Calculated properties

| formula | case | functional | result |
|---|---|---|---|
| complex of Nb(CH₃)Cl₄ with In(CH₃)₂Cl formed when NbCl₅ and In(CH₃)₃ exchange ligands in the gas phase | multiplicity: singlet | ωB97X-D3(BJ) | d(In–Cl) for the bond formed by the reaction 2.57 Å; Mayer bond order (MBO) of the In–Cl bond created during the reaction 0.41 |
| an intermediate of the gas-phase ligand exchange InH2Cl + BH3 → InH3 + BH2Cl | singlet, with both the old and the new bonds | ωB97X-D3(BJ) | indium–chlorine distance for the bond that the reaction cleaves 2.49 Å; Mayer bond order of the In–Cl bond broken in the reaction 0.48; boron–hydrogen distance for the bond that the reaction cleaves 1.28 Å; Mayer bond order of the B–H bond broken in the reaction 0.66; d(In–H) for the bond formed by the reaction 1.97 Å; Mayer bond order (MBO) of the In–H bond created during the reaction 0.30 |